Crystal; Space group; Method; Saturation magnetisation μ_0M_s [T]; Spin polarisation P(EF) [%]
Be2 F8 K3; R-3m, no. 166; DFT (r2SCAN); 0.064; -100
Ni1 Np1 Si3; I4mm, no. 107; DFT (r2SCAN); 0.58; 45